Computed values

compound, system, theory, remark, result
non-crystalline InGaZnO4 carrying 6.9 OH per nm² of surface, "surface Zn atom (bonded to 4 O; 2.5 Å below the adsorbate-free surface's top heavy atom) beside the adsorbed product of the step O-AlMe2* + H2O → O-AlMe(OH)* + CH4 (earlier: AlMe3 monomer binds at O-H and loses Me as CH4), adsorbate coverage of 0.86 per nm²", r2SCAN+rVV10, "one small patch, and a learned potential made the glass; the surface is metastable, as it has a lower form; the product may have lower forms", minimum bond distance r_min(Zn–O) 1.88 Å; max. Zn-O bond distance 2.04 Å
"ZnO(0001) (wurtzite, hydroxylated, 5.6 bridging OH/nm²)", "surface Zn atom (bonded to 3 O, and to N of the adsorbate; 1.2 Å below the adsorbate-free surface's top heavy atom) beside the adsorbed product of the step O-H* + Sn(NMe2)4 → O-Sn(NMe2)3* + HNMe2, adsorbate coverage of 0.92 per nm²", r2SCAN+rVV10, the slab has an unscreened polarization field; the product may have lower forms, minimum bond distance r_min(Zn–O) 1.97 Å; max. Zn-O bond distance 2.03 Å; interatomic distance of the Zn-N bond (substrate to adsorbate) 2.02 Å